Simulation summary

formula, space group, theory, result
Cs₂RbIrO₄, No. 119, r2SCAN, average net Bader charge per Cs atom 0.85 e; average net Bader charge per Rb atom 0.87 e; average net Bader charge per Ir atom 1.61 e; average net Bader charge per O atom -1.05 e
BaYMn₂O₅, No. 123, r²SCAN+U, average net Bader charge per Ba atom 1.56 e; average net Bader charge per Y atom 2.24 e; average net Bader charge per Mn atom 1.58 e; average net Bader charge per O atom -1.39 e
Ba₃AgI₂, No. 12, r²SCAN+rVV10, average net Bader charge per Ag atom -1.69 e; average net Bader charge per Ba atom 1.20 e; average net Bader charge per I atom -0.96 e
Sr₃CaPd₂, No. 12, r²SCAN+rVV10, average net Bader charge per Sr atom 0.88 e; average net Bader charge per Ca atom 0.94 e; average net Bader charge per Pd atom -1.78 e
La₂AgIn, No. 225, r2SCAN, average net Bader charge per La atom 1.28 e; average net Bader charge per Ag atom -1.07 e; average net Bader charge per In atom -1.50 e
Ti₂FeNiPd₂Al₂, No. 115, r2SCAN, average net Bader charge per Ti atom 1.43 e; average net Bader charge per Fe atom -0.90 e; average net Bader charge per Ni atom -1.09 e; average net Bader charge per Pd atom -1.90 e; average net Bader charge per Al atom 1.47 e
MgCdGeCl₆, No. 102, r²SCAN+rVV10, average net Bader charge per Mg atom 1.74 e; average net Bader charge per Cd atom 1.25 e; average net Bader charge per Ge atom 1.22 e; average net Bader charge per Cl atom -0.70 e
PdSi3As2, P1, r2SCAN, average net Bader charge per Pd atom -0.70 e; average net Bader charge per Si atom 0.87 e; average net Bader charge per As atom -0.96 e
Fr₂Hf(BO₃)₂, No. 166, r2SCAN, average net Bader charge per Fr atom 0.87 e; average net Bader charge per Hf atom 2.80 e; average net Bader charge per B atom 2.41 e; average net Bader charge per O atom -1.56 e
ZrZn2, P6/mmm, r2SCAN, average net Bader charge per Zr atom 1.38 e; average net Bader charge per Zn atom -0.69 e
TlAuPuTe3, Cmcm, r²SCAN+rVV10, average net Bader charge per Tl atom 0.51 e; average net Bader charge per Au atom -0.43 e; average net Bader charge per Pu atom 1.57 e; average net Bader charge per Te atom -0.55 e
Ta₂Te, No. 12, r2SCAN, average net Bader charge per Ta atom 0.43 e; average net Bader charge per Te atom -0.86 e